Simulation summary

compound & case & functional & remark & result \\
\hline
wurtzite Al$_{0.750}$Ga$_{0.250}$N, 180° domain wall, (21$\bar{3}$0) wall plane & IDB* inversion domain boundary, kinks every 2½ unit cells, wall step by motion of these kinks, one realization of random disorder on 216 sites & r²SCAN+rVV10 & - & lattice constant a (of a single domain) 3.121 Å; lattice constant c (of a single domain) 5.031 Å \\
alpha-Ca & - & r2SCAN & not checked against measurements & product ρλ of resistivity and mean free path (constant mean free path) 12.7 ×10⁻¹⁶ Ω m² \\
CH$_3$C(CH$_2$)OH(ads) → CH$_3$C(CH)OH(ads) + H(ads) on NiSi(111) with mixed Ni/Si termination & - & optB88-vdW//rev-vdW-DF2 & the same calculation in rev-vdW-DF2 missed its lab check & activation barrier from the adsorbed reactant 1.44 eV; energy of the transition state relative to the gas-phase reactant -0.31 eV \\
tetragonal (P42/nmc) ZrO2 with Sr on 3.12% of the cation sites and compensating vacancies on 1.56% of the O sites & clamped to the polar phase's (001) plane at -3% biaxial strain, in its own lowest orientation, one quasi-random Zr31SrO63 cell & PBEsol & the same calculation in r2SCAN+rVV10 missed its lab check & energy relative to the polar Pca21 film -10.3 meV per formula unit \\
isolated W atom on a suspended pristine 1H-MoTe$_2$ monolayer & at the saddle point for penetration through the sheet & r²SCAN+rVV10 & - & deformation energy of the sheet 1.75 eV \\
S vacancy near the interface of amorphous HfO$_2$ on single-layer WS$_2$ & monolayer WS$_2$ side of interface 1, 1.5 Å in, site with 3 W neighbours & HSE06+D3(BJ) & one site in one model & net spin moment (charge state -1) 1 μB; shortest distance across the vacancy, W-W (charge state -1) 3.01 Å; largest Hirshfeld spin of one atom, on W (charge state -1) 0.43 μB \\
α-cristobalite SiO$_2$(101) terminated by 4.9 non-geminal single silanol groups per nm² & reaction O-Hf(NEtMe)3* + AcOH → O-Hf(NEtMe)2(OAc)* + HNEtMe (co-reactant's ligand exchange; following O-H* + Hf(NEtMe)4 → O-Hf(NEtMe)3* + HNEtMe; the grafted Hf is bonded to one O and one OH of the surface), 1.63 nm² surface cell & RPBE//r²SCAN+rVV10 & not checked against measurements; other bonds change too & reaction energy (from the separated reactants to the separated products) -1.76 eV; reaction energy (from the separated reactants to the adsorbed products, before desorption) -0.63 eV \\
gas-phase reaction ZnCl2 + H2S → ZnCl(SH) + HCl & - & transition-state theory on ωB97M(2)//PBE0-D3(BJ) & not checked against measurements; the barrier from the reactants' complex may be much higher & log10 of the rate per molecule in s⁻¹ under 100 Pa of the co-reactant (200 °C) -0.6; log10 of the rate per molecule in s⁻¹ under 100 Pa of the co-reactant (300 °C) 0.2; log10 of the rate per molecule in s⁻¹ under 100 Pa of the co-reactant (400 °C) 0.8 \\